Q: What does HSE12 give for PdNi2Al in P4/mmm, #123 (under an applied pressure of 5 GPa) (remark: doubtful: the cell isn't fully relaxed)?
A: The volume is 12.4 Å³ per atom.

Task: estimate the HSE12s result for SnSi2Ge2 in Cm.
Answer: calculated smallest direct gap 0.984 eV

Task: estimate the GGA-PBEsol result for Pb4SSe2Te in Cmmm.
Answer: volume 28.9 Å³ per atom

Task: estimate the GGA-PBEsol result for Ag2CuSbSe4 in I-42m, #121.
Answer: bulk modulus 60 GPa

Task: estimate the BEEF-vdW result for BaSrLa2Pt8 in Immm.
Answer: volume 24.8 Å³ per atom

Task: estimate the TASK result for Cs2LiAlH6 in P-3m1 (remark: doubtful).
Answer: hole mass (harmonic mean over directions) 1.506 m_e

Q: What does MACE-MPA-0 (machine-learned potential) give for InAl3N2As2 in Cm, #8 (remark: without LO-TO splitting)?
A: The top optical phonon is 628 cm⁻¹.

Task: estimate the r²SCAN result for AlRu2B2 in P4/mbm, #127.
Answer: volume 10.2 Å³ per atom

Task: estimate the HISS+SOC result for YCuIn3 in Fmm2, #42.
Answer: density of states within about 0.4 eV of the Fermi level 0.196 states/eV per atom

Q: What does r²SCAN-L give for CaAlAg4 in F-43m, #216?
A: The volume is 20.1 Å³ per atom.

Task: estimate the optB88-vdW result for Mo2AlSb3 in P-4m2, #115.
Answer: net moment 0.17 μB per atom

Task: estimate the HSE result for Cd4LaY in F-43m, #216 (remark: without LO-TO splitting).
Answer: top optical phonon 171 cm⁻¹

Task: estimate the GGA-PBEsol result for ordered Hf0.5Ti1.5Ga in P-3m1, #164.
Answer: calculated band gap 0.00 eV

Task: estimate the r²SCAN-L result for ScCuSi in P63/mmc, #194 ((0001)-plane biaxial strain: +1.6%).
Answer: calculated band gap 0.00 eV

Q: What does HSE give for ordered Sc0.2In0.8N in I4/m, #87?
A: The lowest optical phonon at the zone centre (negative if imaginary) is 142.0 cm⁻¹.

Task: estimate the HSEsol result for PdNiSn4 in P4/mmm, #123.
Answer: calculated band gap 0.00 eV